{"formula": "alpha-quartz SiO2", "sg": "P3221", "case": "Al on Si's site next to interstitial H, charge +1, spin 1/2, about C1 symmetry, nucleus: Si with 4 O at 1.60 to 1.61 Å, 3.66 Å from the atom with the most spin", "xc": "PBEsol on HSE06 geometries", "remark": "HSE06, which gave the structure, may spread the hole too far", "local spin population from Voronoi analysis [electrons]": -0.002}
{"formula": "Y-Ta co-doped Pbcn HfO2 (3.12 cat.% Y, 3.12 cat.% Ta)", "case": "zero pressure, one Hf30YTaO64 SQS", "xc": "DFT-r2SCAN", "remark": "not checked against measurements", "pseudocubic short-axis length [Å]": 4.912, "b_pc (a_pc ≤ b_pc ≤ c_pc) [Å]": 5.227, "longest edge of the pseudocubic cell [Å]": 5.742}
{"formula": "gaseous LuOCl⁺", "case": "doublet, cation of: chlorooxolutetium", "xc": "ωB97X-D3(BJ)", "harm. freq. (mode 1/3, ascending) [1/cm]": 105, "harm. freq. (mode 2/3, ascending) [1/cm]": 417, "harm. freq. (mode 3/3, ascending) [1/cm]": 634}
{"formula": "bare TiN(100) slab", "case": "reaction Ru(EtCp)(dmpd) → Ru(EtCp)* + dmpd* (Ru(EtCp)(dmpd) = (2,4-dimethylpentadienyl)(ethylcyclopentadienyl)ruthenium), surface cell area 1.16 nm²", "xc": "rev-vdW-DF2//r2SCAN+rVV10", "remark": "not checked against measurements", "reaction energy with the products still adsorbed and the surface annealed, referenced to the separated reactants [eV]": -0.77}